monoclinic Ti₂TaCu₃ in P2/m, No. 10 by PBEsol -> average nearest-neighbor distance at the 12-coordinate Cu site 2.704 Å
monoclinic IrCuAl₄ in C2/m, No. 12 by r2SCAN -> average nearest-neighbor distance at the 12-coordinate Cu site 2.708 Å
monoclinic CuAl in P2/m, No. 10 by r2SCAN -> average nearest-neighbor distance at the 12-coordinate Cu site 2.651 Å
monoclinic CuSn in P2/m, No. 10 by PBEsol -> average nearest-neighbor distance at the 12-coordinate Cu site 3.008 Å
monoclinic MoCu₂ in C2/c, No. 15 by PBEsol -> average nearest-neighbor distance at the 12-coordinate Cu site 2.643 Å
monoclinic TiTaCu₂ in P2/m, No. 10 by PBEsol -> average nearest-neighbor distance at the 12-coordinate Cu site 2.732 Å
Cu5Sn in C2 by PBEsol -> average nearest-neighbor distance at the 12-coordinate Cu site 2.635 Å
CuAl2 in P21/m by r2SCAN -> average nearest-neighbor distance at the 12-coordinate Cu site 2.708 Å
monoclinic Cu₂Ag₃ in C2/m, No. 12 by r2SCAN -> average nearest-neighbor distance at the 12-coordinate Cu site 2.762 Å
monoclinic TaWCu₂ in Pm, No. 6 by PBEsol -> average nearest-neighbor distance at the 12-coordinate Cu site 2.732 Å
CoCuAl5 in Cm by r2SCAN -> average nearest-neighbor distance at the 12-coordinate Cu site 2.717 Å